RuCoNi (space group C2/m) by r2SCAN+rVV10 (remark: doubtful: it includes the strain energy of another functional's geometry) → formation enthalpy 0.17 eV atom⁻¹
TaPt₂S₃Se₃ (space group Cm), nanosheet, 1L by r2SCAN+D3(BJ) → formation enthalpy -0.53 eV atom⁻¹
La8IrPt5 (space group I-4) by r2SCAN+rVV10 → formation enthalpy -1.03 eV atom⁻¹
YSc₅N₆ (space group P2/m) by PET-MAD-S 1.6 (machine-learned potential) → formation enthalpy -2.15 eV atom⁻¹
Sb₄S₂SeTe₃ (space group Cm) by PET-OMAD-S+D3(BJ) (machine-learned potential) → formation enthalpy -0.20 eV atom⁻¹
Mo₅Cr₃N₈ (space group P3m1) by MS-B86bl (remark: doubtful: it includes the strain energy of another functional's geometry) → formation enthalpy -0.24 eV atom⁻¹
Nb₂Ir₆AlSi₃ (space group I4mm) by r2SCAN meta-GGA → formation enthalpy -0.68 eV atom⁻¹
Nb₂CuC (space group P6₃/mmc) by r2SCAN+SOC (remark: doubtful: it includes the strain energy of another functional's geometry) → formation enthalpy -0.27 eV atom⁻¹
Fe₅Co₃B₈ (space group Cm) by PET-OMat-S (machine-learned potential) → formation enthalpy -0.36 eV atom⁻¹
Zr₆GeBi₂ (space group P6̄2m) by DFT-LDA (remark: doubtful: it includes the strain energy of another functional's geometry) → formation enthalpy -0.56 eV atom⁻¹
Hf4NbW3C6 (space group P1) by DFT (PBEsol) → formation enthalpy -0.67 eV atom⁻¹
Mg2ZrTi (space group P4mm) by HSE06 hybrid DFT (remark: doubtful: it includes the strain energy of another functional's geometry) → formation enthalpy 0.03 eV atom⁻¹